DFT results

crystal & symmetry & case & functional & remark & highest zone-center phonon frequency [cm-1] \\
\hline
half-Heusler YPdBi & F-43m & - & BLYP & without LO-TO splitting & 138 \\
pyrochlore Lu2Zr2O7 & - & - & r2SCAN+D3(BJ) & without LO-TO splitting & 794 \\
ZnInAlO4 & Imma & - & MACE-MPA-0+D3(BJ) (machine-learned potential) & without LO-TO splitting & 636 \\
Tl3Ga3Se5Te & Cm & - & PET-OMAD-S+D3(BJ) (machine-learned potential) & without LO-TO splitting & 259 \\
B2AsSb & P-4m2 & - & RPBE+D3 & without LO-TO splitting & 664 \\
Al4P3As & Amm2 & -1.2% biaxial strain parallel to (001) & DFT-LDA & without LO-TO splitting & 437 \\
Ti2P4S & P-6m2 & - & PET-MAD-S 1.6 (machine-learned potential) & without LO-TO splitting & 466 \\
Y2Pt2BiSb & R3m & - & PET-OMat-S (machine-learned potential) & without LO-TO splitting & 190 \\
Zn2STe & P-4m2 & -2.25% biaxial strain in the (110) plane & GGA-PBE & without LO-TO splitting & 254 \\
SnGe & R-3m & - & GFN1-xTB (tight binding) & without LO-TO splitting & 269 \\
ZrSi3C2Ge2 & Cm & - & MACE-MPA-0 (machine-learned potential) & without LO-TO splitting & 689 \\
cotunnite (plumbous chloride) & Pnma & under uniaxial strain of +1.6% in the [100] direction, other dimensions fixed & GGA-PBEsol & without LO-TO splitting & 218 \\
Cs3BrI2 & P4/mmm & +1% biaxial strain in the (001) plane & GGA-PBEsol & without LO-TO splitting & 86 \\
TlCaCl3 & Pm-3m & - & r2SCAN meta-GGA & without LO-TO splitting & 300 \\
Ta2NbVGe2 & P3m1 & - & PET-OMat-S (machine-learned potential) & without LO-TO splitting & 293 \\
Mg2OsH6 & Fm-3m & -1% biaxial strain in the (111) plane & SevenNet-0 (machine-learned potential) & without LO-TO splitting & 2549 \\
SrBiO2I & Cmcm & ε_[100] = -1%, uniaxial & PET-OMAD-S (machine-learned potential) & without LO-TO splitting & 509 \\
hcp yttrium & - & - & PET-OMat-S (machine-learned potential) & without LO-TO splitting & 141 \\
Be2Zn3Se2Te3 & R3m & - & GGA-PBE & without LO-TO splitting & 521 \\
ZnSiBi2 & P4/mmm & - & MACE-MPA-0 (machine-learned potential) & without LO-TO splitting & 98 \\
Cs2TlLaCl6 & Fm-3m & - & RPBE & without LO-TO splitting & 264 \\
Hg2SSe & P-4m2 & ε_[001] = +0.5%, uniaxial & r2SCAN meta-GGA & without LO-TO splitting & 224 \\
BaSrIn4Sb4 & P-3m1 & - & PET-OMat-S (machine-learned potential) & without LO-TO splitting & 172 \\
CdHgTe2 & P-4m2 & ε_[100] = -2%, uniaxial & PET-MAD-S 1.6 (machine-learned potential) & without LO-TO splitting & 143 \\